First-principles data

At the TM level, NbSeSH (space group R3m) shows an average electron effective mass of 0.67 m₀.

At the r2SCAN level, MgV2Se4 (space group Fd-3m) shows a volume of 22.3 Å³/atom.

According to MS-PBEl, Hf₃SiO₈ (space group I4̄2m) has an E_f of -3.26 eV atom⁻¹.

According to PBEsol, Hf₂PdN (space group Cmcm) has a Debye temperature derived from elastic moduli of 328.2 K.

At the HSE06 level, Ru₅Pt₄ (space group I4/mmm) (+3% strain along [110], no Poisson relaxation) shows a D(E) averaged from about 0.2 eV below to about 0.2 eV above E_F of 0.588 states/eV per atom, a strain-induced change in total energy of 19.45 meV atom⁻¹ and a uniaxial stress (+ tensile, − compressive) of 14.31 GPa.

At the PBEsol level, Ca₂Pd₄AgSb₃ (space group P4̄m2) shows an E_f of -0.66 eV atom⁻¹.

According to AM05, Fe₆PtNi₂ (space group P3̄m1) (remark: doubtful: it includes the strain energy of another functional's geometry) has an E_f of 0.08 eV atom⁻¹.

At the TASK level, AsF₃ (space group P6₃/mmc) shows an average electron effective mass of 1.27 m₀.

At the PBE0 level, SrBi2S4 (space group Cmcm) shows a theoretical bandgap energy of 2.17 eV.

According to WC, Sr₂HfIrO₆ (space group C2/m) (10 GPa) has a magnetic moment of 0.09 μB per atom.

According to LAK, La₂FePdGe₄ (space group Amm2) (NM calculation) has a D(E) averaged from about 0.4 eV below to about 0.4 eV above E_F of 0.689 states/eV per atom.

According to r2SCAN, SrRuTeO6 (space group P312) has a volume of 14.2 Å³/atom.

According to HSE06, Bi₂TeO₆ (space group Cmce) (uniaxial strain ∥ [010]: +2%) has a theoretical bandgap energy of 2.80 eV.

At the r2SCAN level, Ti₆CO₂ (space group P3̄1m) shows a volume of 12.4 Å³/atom.

According to r2SCAN, In₂O₃ (space group Pbcn) (shear strain of +3.6% between the [001] and [010] directions) (remark: doubtful: two programs disagree under PBEsol) has a harmonic average of the effective mass of holes over crystal directions of 2.458 m₀.

According to PBEsol, YAuOS (space group Cmme) (biaxial ε_∥ = +2%, (001) plane) has a strain-induced change in total energy of 6.396 meV atom⁻¹ and a ⟨σ_∥⟩ (tension positive) of 2.955 GPa.

At the PBEsol level, rhombohedral BiFeO₃ shows an average electron effective mass of 3.88 m₀.

At the PBEsol level, FeCoNi (space group Amm2) shows a volume of 10.6 Å³/atom.

According to PBEsol, chalcopyrite CuGaTe₂ (+1% strain along [110], no Poisson relaxation) has a theoretical bandgap energy of 0.29 eV. When unstrained CuGaTe2 (chalcopyrite, I-42d) is measured, the band gap is 1.23 eV.

According to optB86b-vdW, Co₂Sn₃Pb (space group Fmm2) has a theoretical bandgap energy of 0.00 eV.

According to r2SCAN, Cr6SnSi (space group P3) (remark: doubtful) has a D(E) averaged from about 0.4 eV below to about 0.4 eV above E_F of 0.773 states/eV per atom and a total energy with respect to the Pm3̄-ordered phase of -17.30 meV atom⁻¹.

At the PET-MAD-S 1.6 (machine-learned potential) level, Cd₅Hg₂Te₇ (space group R3m) (+3% (0001) biaxial strain, out-of-plane dimension fixed) shows a strain-induced change in total energy of 16.32 meV atom⁻¹ and a ⟨σ_∥⟩ (tension positive) of 2.342 GPa.

At the SCAN level, CrPt₂In (space group P4/mmm) (+2.4% (001) biaxial strain, out-of-plane dimension fixed) shows a magnetic moment of 0.00 μB per atom.

At the r²SCAN+rVV10 level, Ru₃Al₂Si (space group Cmmm) (+4.5% (100) biaxial strain, out-of-plane dimension fixed) shows a D(E) averaged from about 0.2 eV below to about 0.2 eV above E_F of 0.620 states/eV per atom.